DFT results

Compound, Case, Functional, Remark, ¹⁷O C_Q [MHz]
amorphous indium zinc oxide with an atomic In:Zn ratio of 1:1, "O atom (bonded to 3 In and 1 Zn; 3.79 Å from the defect) at interstitial H (charge +1; as a hydroxyl; nearest metals In at 2.6 Å, In at 2.7 Å, In at 2.8 Å, Zn at 3.0 Å and In at 3.1 Å)", HSE06 on r2SCAN geometries, such values missed their lab check; a learned potential made the glass, -2.11
amorphous In-Ga oxide (In:Ga = 1:2), "O atom (bonded to 1 In and 2 Ga; 3.56 Å from the defect) at an O vacancy holding one H (charge +1; as H on metal; the missing O was bonded to 3 Ga; nearest metals Ga at 1.9 Å, Ga at 1.9 Å, Ga at 2.6 Å, In at 3.2 Å and Ga at 3.3 Å)", LAK on r2SCAN geometries, such values missed their lab check; a learned potential made the glass, 6.05